[rev-vdW-DF2] HCHO* on TiSi2(131) (C54 phase, Si/Ti termination, cell with a < b < c): d_min(C–Si), adsorbate C to surface Si = 1.96 Å, d_min(O–Ti), adsorbate O to surface Ti = 1.84 Å, C–H bond length in the adsorbate = 1.10 Å, C–O bond length in the adsorbate = 1.41 Å